Computed values

ωB97M-V//ωB97X-D3(BJ) run on gas-phase ion-pair formation e⁻ + BCl2(Me-amd) → BCl(Me-amd)⁺ + Cl⁻ + e⁻, Me-amd: N,N'-dimethylacetamidinato (remark: not checked against measurements) finished: reaction threshold energy from thermochemistry at 0 K = 6.26 eV
CCSD(T)//ωB97X-D3(BJ) run on electron-induced loss of a singly charged bromine cation from gas-phase YBr₂(NH₂) leaving neutral YBr(NH₂) and 2 free electrons (remark: not checked against measurements) finished: reaction threshold energy from thermochemistry at 0 K = 16.42 eV
ωB97M-V//ωB97X-D3(BJ) run on electron-induced loss of a singly charged chlorine cation from gas-phase LaCl₃(AsH₃) leaving neutral LaCl₂(AsH₃) and 2 free electrons (remark: not checked against measurements) finished: reaction threshold energy from thermochemistry at 0 K = 18.56 eV
r2SCAN-D4//ωB97X-D3(BJ) run on the gas-phase ion-pair formation e⁻ + PO2 → PO⁺ + O⁻ + e⁻ (remark: not checked against measurements) finished: reaction threshold energy from thermochemistry at 0 K = 12.56 eV